Simulation summary

[Sr(SO4)(OH)(H2O)5]⁻(aq) (capped trigonal prismatic, singlet, ligand bound by 1 sulfuryl O; ligand, in any protonation state: sulfate) was studied in ωB97M-V/SMD//B3LYP-D4 with no outer waters, where its Wiberg bond order of the Sr–O bond to the ligand's sulfuryl group equals 0.06, its WBI of the Sr–O(hydroxide) bond equals 0.07, its minimum Sr–water Wiberg bond order equals 0.04 and its greatest Sr–O_w Wiberg index among the water ligands equals 0.06.